DFT results

DFT-LDA predicts that h-BN-like AlN with 8.33% In substitution on the cation sublattice, layers constrained to be planar (Al44In4N48 SQS supercell, one configuration, coherent with wurtzite (0001) at +2% biaxial strain) (remark: not checked against measurements) has a relative energy with respect to the wurtzite film of 300.0 meV per formula unit.

DFT (PBEsol) gives h-BN-like AlN with 16.7% Sc substitution on the cation sublattice, layers constrained to be planar (Al40Sc8N48 SQS supercell, one configuration, coherent with wurtzite (0001) at 0% biaxial strain) (remark: not checked against measurements) a relative energy with respect to the wurtzite film of 288.5 meV per formula unit.

HSE06 on r2SCAN+rVV10 geometries predicts that h-BN-like AlN with 8.33% B substitution on the cation sublattice, layers constrained to be planar (Al44B4N48 SQS supercell, one configuration, coherent with wurtzite (0001) at -3% biaxial strain) (remark: not checked against measurements) has a relative energy with respect to the wurtzite film of 582.1 meV per formula unit.

DFT-LDA predicts that h-BN-like AlN with 4.17% B substitution on the cation sublattice, layers constrained to be planar (Al46B2N48 SQS supercell, one configuration, coherent with wurtzite (0001) at 0% biaxial strain) (remark: not checked against measurements) has a relative energy with respect to the wurtzite film of 403.9 meV per formula unit.

r2SCAN meta-GGA predicts that h-BN-like AlN with 33.3% Gd substitution on the cation sublattice, layers constrained to be planar (Al32Gd16N48 SQS supercell, one configuration, coherent with wurtzite (0001) at 0% biaxial strain) (remark: not checked against measurements) has a relative energy with respect to the wurtzite film of 370.1 meV per formula unit.

HSE06 on r2SCAN+rVV10 geometries predicts that h-BN-like ZnO with 66.7% Mg substitution on the cation sublattice, layers constrained to be planar (Mg32Zn16O48 SQS supercell, one configuration, coherent with wurtzite (0001) at -1% biaxial strain) (remark: not checked against measurements) has a relative energy with respect to the wurtzite film of 232.7 meV per formula unit.

HSE06 on r2SCAN+rVV10 geometries predicts that layered hexagonal (held flat) AlN with Lu on 33.3% of the cation sites (clamped to the wurtzite phase's (0001) plane at +1% biaxial strain, one quasi-random Al32Lu16N48 cell) (remark: not checked against measurements) has a relative energy with respect to the wurtzite film of 273.0 meV per formula unit.

HSE06 on r2SCAN+rVV10 geometries gives h-BN-like AlN with 41.7% Sc substitution on the cation sublattice, layers constrained to be planar (Al28Sc20N48 SQS supercell, one configuration, coherent with wurtzite (0001) at -2% biaxial strain) (remark: not checked against measurements) a relative energy with respect to the wurtzite film of 309.4 meV per formula unit.

r2SCAN meta-GGA predicts that h-BN-like AlN with 16.7% Lu substitution on the cation sublattice, layers constrained to be planar (Al40Lu8N48 SQS supercell, one configuration, coherent with wurtzite (0001) at +1% biaxial strain) (remark: not checked against measurements) has a relative energy with respect to the wurtzite film of 319.7 meV per formula unit.

r2SCAN meta-GGA gives h-BN-like Al0.75Sc0.25N with 16.7% Y substitution on the cation sublattice, layers constrained to be planar (Al28Sc12Y8N48 SQS supercell, one configuration, coherent with wurtzite (0001) at -2% biaxial strain) (remark: not checked against measurements) a relative energy with respect to the wurtzite film of 367.4 meV per formula unit.

r2SCAN meta-GGA gives h-BN-like AlN with 16.7% La substitution on the cation sublattice, layers constrained to be planar (Al40La8N48 SQS supercell, one configuration, coherent with wurtzite (0001) at +2% biaxial strain) (remark: not checked against measurements) a relative energy with respect to the wurtzite film of 349.1 meV per formula unit.

r2SCAN meta-GGA gives h-BN-like AlN with 33.3% In substitution on the cation sublattice, layers constrained to be planar (Al32In16N48 SQS supercell, one configuration, coherent with wurtzite (0001) at +2% biaxial strain) (remark: not checked against measurements) a relative energy with respect to the wurtzite film of 397.3 meV per formula unit.

DFT-LDA gives AlN in the flat-layer P6_3/mmc-type hexagonal structure (planarity imposed), with Mg on 25% and Ta on 12.5% of cation sites (Al30Mg12Ta6N48 SQS supercell, one configuration, coherent with wurtzite (0001) at +3% biaxial strain) (remark: not checked against measurements) a relative energy with respect to the wurtzite film of 18.8 meV per formula unit.

HSE06 on r2SCAN+rVV10 geometries gives h-BN-like GaN with 16.7% Lu substitution on the cation sublattice, layers constrained to be planar (Ga40Lu8N48 SQS supercell, one configuration, coherent with wurtzite (0001) at +3% biaxial strain) (remark: not checked against measurements) a relative energy with respect to the wurtzite film of 332.6 meV per formula unit.

r2SCAN+rVV10 gives h-BN-like Al0.75Sc0.25N with 8.33% Y substitution on the cation sublattice, layers constrained to be planar (Al32Sc12Y4N48 SQS supercell, one configuration, coherent with wurtzite (0001) at +1% biaxial strain) (remark: not checked against measurements) a relative energy with respect to the wurtzite film of 213.8 meV per formula unit.

HSE06 on r2SCAN+rVV10 geometries predicts that layered hexagonal (held flat) AlN with Y on 16.7% of the cation sites (clamped to the wurtzite phase's (0001) plane at -2% biaxial strain, one quasi-random Al40Y8N48 cell) (remark: not checked against measurements) has a relative energy with respect to the wurtzite film of 524.5 meV per formula unit.

r2SCAN meta-GGA gives layered h-ZnO (constrained to planar sheets) (lattice-matched in plane to wurtzite (0001), biaxially strained by +1%) (remark: not checked against measurements) a relative energy with respect to the wurtzite film of 199.0 meV per formula unit.

DFT (PBEsol) predicts that h-BN-like GaN with 33.3% Sc substitution on the cation sublattice, layers constrained to be planar (Ga32Sc16N48 SQS supercell, one configuration, coherent with wurtzite (0001) at +2% biaxial strain) (remark: not checked against measurements) has a relative energy with respect to the wurtzite film of 200.4 meV per formula unit.

r2SCAN meta-GGA gives h-BN-like Al0.75Sc0.25N with 8.33% La substitution on the cation sublattice, layers constrained to be planar (Al32Sc12La4N48 SQS supercell, one configuration, coherent with wurtzite (0001) at -2% biaxial strain) (remark: not checked against measurements) a relative energy with respect to the wurtzite film of 470.3 meV per formula unit.

r2SCAN meta-GGA gives h-BN-like ZnO with 16.7% Mg substitution on the cation sublattice, layers constrained to be planar (Zn40Mg8O48 SQS supercell, one configuration, coherent with wurtzite (0001) at +2% biaxial strain) (remark: not checked against measurements) a relative energy with respect to the wurtzite film of 130.2 meV per formula unit.

HSE06 on r2SCAN+rVV10 geometries predicts that h-BN-like GaN with 25% Sc substitution on the cation sublattice, layers constrained to be planar (Ga36Sc12N48 SQS supercell, one configuration, coherent with wurtzite (0001) at -3% biaxial strain) (remark: not checked against measurements) has a relative energy with respect to the wurtzite film of 555.5 meV per formula unit.

HSE06 on r2SCAN+rVV10 geometries gives h-BN-like GaN with 50% Sc substitution on the cation sublattice, layers constrained to be planar (Ga24Sc24N48 SQS supercell, one configuration, coherent with wurtzite (0001) at -2% biaxial strain) (remark: not checked against measurements) a relative energy with respect to the wurtzite film of 303.8 meV per formula unit.

DFT (PBEsol) predicts that layered hexagonal (held flat) GaN with Sc on 41.7% of the cation sites (clamped to the wurtzite phase's (0001) plane at +3% biaxial strain, one quasi-random Ga28Sc20N48 cell) (remark: not checked against measurements) has a relative energy with respect to the wurtzite film of 103.3 meV per formula unit.

DFT-LDA gives layered hexagonal (held flat) GaN with Gd on 16.7% of the cation sites (clamped to the wurtzite phase's (0001) plane at -2% biaxial strain, one quasi-random Ga40Gd8N48 cell) (remark: not checked against measurements) a relative energy with respect to the wurtzite film of 531.9 meV per formula unit.